DFT results

C15 ScIr2 in Fd-3m, neutral Ir vacancy, 24-atom cell | PBEsol | mean outward shift of the defect site's first shell of neighbours -0.030 Å | largest shift of a host atom 0.033 Å